Computed values

Crystal  System  Functional  Remark  Thermochemical threshold energy at 0 K [eV]
gas-phase dissociative electron attachment e⁻ + Sc(NMe2)2(OH) → Sc(NMe2)(OH) + NMe2⁻  -  B2GP-PLYP-D3(BJ)//ωB97X-D3(BJ)  not checked against measurements  3.32
the gas-phase dissociative ionization e⁻ + Sb(tBu)Cl2 → SbCl2 + tBu⁺ + 2 e⁻  -  ωB97M-V//ωB97X-D3(BJ)  not checked against measurements  8.86
gas-phase ion-pair formation e⁻ + WCp2H2 → WCpH2⁺ + Cp⁻ + e⁻  -  CCSD(T)//ωB97X-D3(BJ)  not checked against measurements; some of this molecule's thresholds have a large triples correction  10.66
the gas-phase dissociative ionization e⁻ + Cr(CO)4(NCMe) → Cr(CO)4⁺ + MeCN + 2 e⁻  NCMe: acetonitrile  B2GP-PLYP-D3(BJ)//ωB97X-D3(BJ)  not checked against measurements; a ground state's spin is unsure  9.55
gas-phase dissociative electron attachment e⁻ + P(SiMe3)Cl2 → P(SiMe3)Cl + Cl⁻  -  PBE0-D3(BJ)//ωB97X-D3(BJ)  not checked against measurements  -0.15
gas-phase dissociative electron attachment e⁻ + GaH2(hmds) → GaH(hmds) + H⁻  hmds: bis(trimethylsilyl)amido  B2GP-PLYP-D3(BJ)//ωB97X-D3(BJ)  not checked against measurements  2.80
gas-phase ion-pair formation e⁻ + HfMe(NMe2)2 → HfMe(NMe2)⁻ + NMe2⁺ (rearranged) + e⁻  -  B2GP-PLYP-D3(BJ)//ωB97X-D3(BJ)  not checked against measurements  9.53
gas-phase ion-pair formation e⁻ + As(NMe2) → As⁻ + NMe2⁺ (rearranged) + e⁻  -  ωB97M-V//ωB97X-D3(BJ)  not checked against measurements; a ground state's spin is unsure  7.15
electron-induced cleavage of a free Co(SiCl$_3$)(CO) molecule into neutral Co(SiCl$_3$), the CO⁺ fragment ion and 2 outgoing electrons  -  CCSD(T)//ωB97X-D3(BJ)  not checked against measurements  15.51
gas-phase dissociative ionization e⁻ + InCl2(hfac) → InCl(hfac) + Cl⁺ + 2 e⁻  hfac: hexafluoroacetylacetonato  ωB97M-V//ωB97X-D3(BJ)  not checked against measurements  16.87
the gas-phase dissociative ionization e⁻ + NbF4(NHtBu) → NbF4⁺ + NHtBu + 2 e⁻  -  ωB97M-V//ωB97X-D3(BJ)  not checked against measurements  11.52
gas-phase dissociative ionization e⁻ + V(O)Et3 → V(O)Et2 + C2H5⁺ + 2 e⁻  -  ωB97M-V//ωB97X-D3(BJ)  not checked against measurements  9.92
gas-phase dissociative electron attachment e⁻ + AsMe2(OSiMe3) → AsMe2 + OSiMe3⁻  -  PBE0-D3(BJ)//ωB97X-D3(BJ)  not checked against measurements  0.87
gas-phase ion-pair formation e⁻ + Si(NMe2)(OMe) → Si(OMe)⁻ + NMe2⁺ (rearranged) + e⁻  -  r2SCAN-D4//ωB97X-D3(BJ)  not checked against measurements  9.08
gas-phase dissociative ionization e⁻ + Sn(hmds)(OH) → Sn(OH) + hmds⁺ (rearranged) + 2 e⁻  hmds: bis(trimethylsilyl)amido  r2SCAN-D4//ωB97X-D3(BJ)  not checked against measurements  9.11
gas-phase dissociative ionization e⁻ + NbO(OH)(OiPr)2 → Nb(OH)(OiPr)2 + O⁺ + 2 e⁻  -  PBE0-D3(BJ)//ωB97X-D3(BJ)  not checked against measurements; a ground state's spin is unsure  21.57
electron-impact ionization of the gaseous pyridine adduct of Co(CO)$_2$(NO) yielding the pyridine cation, neutral Co(CO)$_2$(NO) and 2 electrons  py: pyridine  B2GP-PLYP-D3(BJ)//ωB97X-D3(BJ)  not checked against measurements  10.35
the gas-phase dissociative electron attachment e⁻ + Ni(OH)(iPr-amd) → Ni(OH) + iPr-amd⁻  iPr-amd: N,N'-diisopropylacetamidinato  r2SCAN-D4//ωB97X-D3(BJ)  not checked against measurements  2.09
gas-phase dissociative ionization of the YCl$_3$–tetrahydrofuran complex to the THF radical cation, neutral YCl$_3$ and 2 electrons  thf: tetrahydrofuran  PBE0-D3(BJ)//ωB97X-D3(BJ)  not checked against measurements  10.60
gas-phase ion-pair formation e⁻ + InCl2(SMe) → InCl2⁻ + SMe⁺ (rearranged) + e⁻  -  r2SCAN-D4//ωB97X-D3(BJ)  not checked against measurements  7.44
gas-phase dissociative electron attachment e⁻ + BMe2(CH2SiMe3) → BMe(CH2SiMe3)⁻ + CH3  -  CCSD(T)//ωB97X-D3(BJ)  not checked against measurements  4.17
gas-phase dissociative ionization e⁻ + CrO2Et2 → Cr(O)Et2 + O⁺ + 2 e⁻  -  PBE0-D3(BJ)//ωB97X-D3(BJ)  not checked against measurements; the double hybrid and the other functionals disagree  18.75
gas-phase dissociative ionization e⁻ + ScH(iPr)2 → ScH(iPr) + iPr⁺ + 2 e⁻  -  B2GP-PLYP-D3(BJ)//ωB97X-D3(BJ)  not checked against measurements  10.03
the gas-phase dissociative ionization e⁻ + Sn(allyl)Cl3 → SnCl3 + allyl⁺ + 2 e⁻  -  CCSD(T)//ωB97X-D3(BJ)  not checked against measurements  10.43